Calculated properties

crystal  case  method  remark  net GPC (W, 100 °C) [atoms/nm²]
W deposition on an W(110) substrate by thermal ALD with sequential exposures to WO2Cl2 and then (CH3)2NNH2  doses: 10 Pa for 2 s then 100 Pa for 10 s, with 5 s purges  a mean-field microkinetic model on optB88-vdW//rev-vdW-DF2 (worse than guessing on published processes)  this model missed its lab check; saturation is unsure, as dense layers rebuild the surface; no growth of W, with solid C favoured; that may be false, as this functional puts deposition too far uphill  0.00